First-principles data

Formula, Symmetry, Case, Functional, Remark, Result
amorphous Al2O3 surface bearing 7.2 OH groups per nm², -, "reaction MoCl5 → MoCl4* + Cl* at a full inhibitor layer of bis(dimethylamino)dimethylsilane (bound by SiMe2(NMe2)2 + H* → SiC4H12N* + C2H7N; 1.8 per nm²), less one molecule per cell,, 1.11 nm² supercell, gas pressure 10 Pa", transition-state theory on HSE06-D3(BJ)//r2SCAN+rVV10, "not checked against measurements; its electronic state is in doubt; one patch of a glass that a learned potential made; the product can fall back, so it assumes a further step that takes 1 s; the slab has a lower form; with estimated vibrations", "log₁₀ of the net reaction rate per surface site (s⁻¹) at 250 °C, side reactions ignored -1.9; log₁₀ of the net reaction rate per surface site (s⁻¹) at 400 °C, side reactions ignored -1.9; log₁₀ of the net reaction rate per surface site (s⁻¹) at 550 °C, side reactions ignored -3.9"
amorphous InGaZnO4, -, "O atom (bonded to 3 In and 1 Zn; 2.75 Å from the defect) at interstitial H (charge -1; as H on metal; nearest metals Zn at 1.8 Å, Ga at 1.8 Å, In at 2.1 Å, In at 2.7 Å and Zn at 3.1 Å)", HSE06 on r2SCAN geometries, "such values missed their lab check; a learned potential made the glass; usually not the lowest form at this charge; the sign means little, as η is near 1", ¹⁷O quadrupole coupling constant (C_Q) 1.83 MHz
B2 TiRh, Pm-3m, -, RPBE, not checked against measurements; the phonons aren't converged; the lattice has imaginary phonons at 295 K in one or more functionals, "product of bulk resistivity and electron mean free path, ρ₀λ, for constant mean free path 5.51 ×10⁻¹⁶ Ω m²"
ZnO, -, "native Zn interstitial, charge +2, atom: Zn with 6 O at 2.03 to 2.33 Å and 6 Zn at 2.42 to 2.68 Å, part of the defect", r2SCAN ΔSCF, "such values missed their lab check, which had only other elements", Zn 2p XPS chemical shift relative to the defect-free host 2.14 eV; initial-state contribution to the Zn 2p core-level shift relative to the perfect crystal 2.28 eV; final-state term of the Zn 2p CLS (referenced to the defect-free bulk) -0.14 eV
α-quartz SiO2, -, "substitutional Cr impurity at the Si site, charge 0, spin 1, about C2 symmetry, nucleus: O with 1 Si at 1.62 Å and 1 Cr at 1.74 Å, 1.74 Å from the atom with the most spin, mean of 2 alike, the lower in isotropic coupling's size of 2 such", PBEsol on HSE06 geometries, -, a_iso(¹⁷O) 1.83 MHz; ¹⁷O anisotropic hfi parameter (A∥ − a)/2 3.33 MHz; nuclear quadrupole coupling constant of ¹⁷O -4.13 MHz; N↑ − N↓ in the atom's Voronoi cell 0.063 electrons
AlF* → Al* + F* on Rh(211), -, -, rev-vdW-DF2, -, "length of the breaking Al-F bond in the transition state 2.66 Å; imaginary frequency of the transition state (magnitude, rigid slab) 178 cm^-1; q_ads(TS), net Bader charge 0.81 e; zero-point energy correction to the forward activation energy -0.02 eV"
gaseous Hf(OMe)2⁻, -, anion of: dimethoxohafnium, ωB97M-V//ωB97X-D3(BJ), -, 2S+1 (ground state) 2
amorphous In-Ga-Zn oxide (In:Ga:Zn = 4:2:3), -, "O atom (bonded to 1 In, 1 Ga and 1 Zn at 1.83 to 2.21 Å) (the lower in coupling of 2 such), defect-free, quenched sample 3", LAK on r2SCAN geometries, such values missed their lab check; a learned potential made the glass, ¹⁷O quadrupole coupling constant (C_Q) 2.24 MHz
clean Ni(111) surface after uptake of 14.4 Cl atoms/nm², -, "reaction Cl(g) → Cl(surface), 0.62 nm² slab cell", r2SCAN+rVV10, "this method missed its lab check; a rebuilt layer, which a real surface needn't reach; its electronic state is in doubt", ΔE_r averaged over coverage from 0 to this value -3.03 eV
gas-phase reaction SnH3(OH) → SnH2(OH) + H, -, -, a collision-limit estimate on PBE0-D3(BJ), not checked against measurements, "log10 k_∞ (s⁻¹), upper bound, 200 °C -16.1; log10 k_∞ (s⁻¹), upper bound, 300 °C -10.4; log10 k_∞ (s⁻¹), upper bound, 400 °C -6.3"
the aqueous cleavage of the Si-Si bond of Si(SiH3)2(OH)-SiH3 (a cluster model of silicon) by OH⁻, -, "3 further explicit waters, etchant at 1 mol/L, associative path", r2SCAN-D4/SMD//B3LYP-D4, this method missed its lab check; the change with temperature is unreliable, per-bond log10 TST rate (rate in s⁻¹) for 1 M etchant at T = 80 °C 4.7
lone Au ad-atom on Ir(111), -, -, transition-state theory on RPBE with r2SCAN+rVV10's prefactor, "the same calculation in r2SCAN+rVV10 missed its lab check on barriers; only a scale, as the barrier is under 3 kT", single-path hopping rate in the most favourable direction at 400 °C 1.2e+11 s⁻¹
Al2O3/Ge(001), -, "Ge atom (bonded to 1 H at 1.50 Å, 1 O at 1.80 Å and 2 Ge at 2.47 to 2.49 Å; 0.3 Å into the Ge from the interface) in a stack", PBEsol ΔSCF on HSE06 geometries, atoms' shifts narrowly missed their lab check; one small model of the interface, "E_B − ⟨E_B⟩ for Ge 2p (average taken inside the Ge layer) 0.26 eV; Ge 2p BE shift due to initial-state effects, relative to the average BE inside the Ge -0.18 eV; final-state part of the Ge 2p CLS (vs. Ge interior mean) 0.44 eV"
"hydroxylated β-Ga2O3(010), with 5.8 terminal OH and 5.8 bridging OH per nm², after replacing 5.8 OH per nm² by Cl", -, "reaction OH(surface) + 1/2 Cl2(g) → Cl(surface) + 1/2 O2(g) + 1/2 H2(g), 1.37 nm² cell", rev-vdW-DF2//r2SCAN+rVV10, not checked against measurements, ΔE_r averaged over coverage from 0 to this value 1.22 eV
hexagonal Nb3Te4, P63/m, r2SCAN lattice parameters and atomic positions, r2SCAN meta-GGA, "without dispersion, so weakly bound layers or chains may lie too far apart", Sharvin conductance per unit area through the (0001) plane 0.301 ×10¹⁵ S/m²; Sharvin conductance per unit area through the (10-10) plane 0.0423 ×10¹⁵ S/m²; Sharvin conductance per unit area through the (11-20) plane 0.0419 ×10¹⁵ S/m²; Sharvin conductance per unit area through the (10-11) plane 0.280 ×10¹⁵ S/m²
isolated neutral Ni–Pb diatomic system, -, "zero of energy at infinitely separated atoms, lowest electronic state obtained", scalar-relativistic Hartree-Fock, "not checked against measurements; lacks spin-orbit coupling, which matters here", V(r = 1.6 Å) 15.76 eV; V(r = 1.8 Å) 7.173 eV; V(r = 2 Å) 3.227 eV; V(r = 2.2 Å) 1.161 eV
gaseous Fe(CO)3(OH2), -, name: aquatricarbonyliron, ωB97X-D3(BJ), -, "net atomic charge of iron in the Hirshfeld scheme 0.01 e; Hirshfeld q_min(CO ligand) -0.10 e; most positive carbonyl ligand charge (Hirshfeld) -0.07 e; Hirshfeld charge on the aqua ligand 0.25 e; Hirshfeld spin population on the Fe atom 2.00; min. Hirshfeld spin pop., single carbonyl ligand -0.02"
gas-phase reaction RuCp2 + H2 → RuCpH + CpH, -, -, transition-state theory on PBE0-D3(BJ), not checked against measurements; the saddle lies below the separated products; oxidative addition wasn't searched, base-10 logarithm of the per-molecule reaction rate in s⁻¹ at 200 °C and p(co-reactant) = 100 Pa -27.5; base-10 logarithm of the per-molecule reaction rate in s⁻¹ at 300 °C and p(co-reactant) = 100 Pa -20.7; base-10 logarithm of the per-molecule reaction rate in s⁻¹ at 400 °C and p(co-reactant) = 100 Pa -16.0
SiO2 on Si0.5Ge0.5(001) strained to Si, -, mean line of the regular O atoms inside the amorphous SiO2 in a stack, r2SCAN ΔSCF on HSE06 geometries, one small model of the interface; the alloy is an ordered stand-in, "O 1s XPS binding energy from the valence-band edge of Si0.5Ge0.5, calibrated with one measured peak 533.13 eV"
GaAs, -, "substitutional Ti impurity at the Ga site, N_defect = 1e20 cm^-3, charge state +1, free-carrier scattering omitted", PBEsol (partly with r2SCAN force constants) + T-matrix and Boltzmann transport, "the same calculation in r2SCAN missed its lab check on dopants that give free carriers; the defect's scattering is probably a little low; from a small supercell, whose images affect the defect strongly", lattice contribution to thermal conductivity at 300 K including boundary scattering with L_b = 20 nm 4.85 W/(m·K); lattice contribution to thermal conductivity at 300 K including boundary scattering with L_b = 100 nm 9.17 W/(m·K); lattice contribution to thermal conductivity at 300 K including boundary scattering with L_b = 1000 nm 15.3 W/(m·K)
V_O containing one H in amorphous In_3Ga_2Zn_1O_x, -, -, HSE06 (relaxed in HSE06), a learned potential made the glass; not checked against measurements, "spread (1σ) over sites in the reaction energy per H of H2 gas filling the vacancy, with charge 0 empty and +1 filled and the Fermi energy at the CBM 0.37 eV; spread (1σ) over sites in the reaction energy per H of H2 gas filling the vacancy, with charge +2 empty and +1 filled and the Fermi energy at the CBM 0.31 eV"
Ge, -, "Ta substitutional, charge state -1, 2 unpaired electrons, free-carrier scattering neglected, defect concentration 1 × 10²⁰ cm⁻³", r2SCAN + T-matrix and Boltzmann transport, this method missed its lab check on dopants that give free carriers; leaves out scattering by the defect's spin or reorientation, κ_L reduction at 300 K 44 %; added lattice thermal resistivity Δ(1/κ_L) at 300 K 13 m K/kW
BO adsorbed on the Ru(0001) surface, -, -, rev-vdW-DF2, -, "shortest B-Ru distance (adsorbate B, surface Ru) 2.04 Å; shortest O-Ru distance (adsorbate O, surface Ru) 2.31 Å; B–O bond length in the adsorbate 1.27 Å"
diamond cubic Si, Fd-3m, "As on Si's site next to interstitial C, charge 0, spin 1/2, about Cs symmetry, nucleus: C with 2 Si at 1.85 to 1.86 Å and 1 As at 1.90 Å, part of the defect and with the most spin", r2SCAN on HSE06 geometries, sensitive to the k-mesh; in a test radical the isotropic part was over 25% off the all-electron value, ¹³C Fermi contact term a 126 MHz; axial component b of the carbon-13 hyperfine tensor (A∥ = a + 2b) 55.7 MHz